First-principles data

Al$_4$CuNi$_3$ (space group #123); PET-OMat-S (machine-learned potential); ΔE$_f$: -0.55 eV per atom
AgSbOSe (space group #156); DFT-PBEsol; ΔE$_f$: -0.19 eV per atom
NiPdPtMn (space group #47); DFT-PBE (remark: doubtful: it includes the strain energy of another functional's geometry); ΔE$_f$: -0.20 eV per atom
KLaTi2O6 (space group Fm-3m); MACE-MPA-0 (machine-learned potential); ΔE$_f$: -3.15 eV per atom